First-principles data

Task: estimate the DFT (PBEsol) result for a neutral Sb-on-Sc antisite defect (Sb_Sc) in PdSbSc (space group Imm2, no. 44) ((110) biaxial strain ε = +0.75% (indexed on the ordered crystal's axes), 24 atoms per cell).
Answer: mean outward displacement of first-shell atoms from the defect site 0.032 Å and maximum change in position of a host atom 0.064 Å

Task: estimate the DFT (PBE) result for a neutral S vacancy defect (v_S) (site 2 of 3) in Pb7S6Se (space group C2/m, no. 12) (28-atom host supercell).
Answer: mean outward displacement of first-shell atoms from the defect site -0.059 Å and maximum change in position of a host atom 0.084 Å

Task: estimate the r2SCAN+D3(BJ) result for a neutral Se vacancy defect (v_Se) (site 2 of 3) in ordered WS1.25Se0.75 (space group Cm, no. 8) (24-atom host supercell).
Answer: mean outward displacement of first-shell atoms from the defect site -0.069 Å and maximum change in position of a host atom 0.086 Å

Task: estimate the rev-vdW-DF2 result for a neutral Se vacancy defect (v_Se) (site 1 of 3) in ordered WSe1.5Te0.5 (space group P3m1, no. 156) (24-atom host supercell).
Answer: mean outward displacement of first-shell atoms from the defect site -0.078 Å and maximum change in position of a host atom 0.095 Å

Q: What does DFT (r2SCAN) give for a neutral Mo-on-Ag antisite defect (Mo_Ag) in AgMo3 (space group P2/m, no. 10) (24-atom host supercell)?
A: The mean outward displacement of first-shell atoms from the defect site is -0.033 Å and the maximum change in position of a host atom is 0.126 Å.

Q: What does DFT (r2SCAN) give for a neutral P vacancy (next to 1 Ga and 3 In) in In3GaP4 (space group Amm2) (32-atom cell)?
A: The mean outward displacement of first-shell atoms from the defect site is -0.140 Å and the maximum change in position of a host atom is 0.717 Å.

Q: What does PBE+D3(BJ) give for a neutral S-on-Sn antisite defect (S_Sn) in GeSSe3Sn (space group P3m1, no. 156) (24-atom host supercell)?
A: The mean outward displacement of first-shell atoms from the defect site is -0.082 Å and the maximum change in position of a host atom is 0.091 Å.

Q: What does DFT (r2SCAN) give for a neutral Mg-on-Zn antisite in Mg2CdZnS4 (space group R3m) (32-atom cell)?
A: The mean outward displacement of first-shell atoms from the defect site is 0.067 Å and the maximum change in position of a host atom is 0.073 Å.

Q: What does DFT (PBEsol) give for a neutral Zr vacancy in Zr2N (space group P42/mnm) (24-atom cell)?
A: The mean outward displacement of first-shell atoms from the defect site is 0.054 Å and the maximum change in position of a host atom is 0.114 Å.

Task: estimate the DFT (PBEsol) result for a neutral Ga vacancy in Mn6InGaC2 (space group Fm-3m) (40-atom cell).
Answer: mean outward displacement of first-shell atoms from the defect site 0.122 Å and maximum change in position of a host atom 0.122 Å

Q: What does DFT (PBE) give for a neutral Al-on-C antisite defect (Al_C) in AlCTi2 MAX phase (32-atom host supercell)?
A: The mean outward displacement of first-shell atoms from the defect site is 0.255 Å and the maximum change in position of a host atom is 0.256 Å.

Task: estimate the DFT (r2SCAN) result for a neutral Mo vacancy defect (v_Mo) in Hf3MoN6WZr (space group R3, no. 146) (48-atom host supercell).
Answer: mean outward displacement of first-shell atoms from the defect site 0.102 Å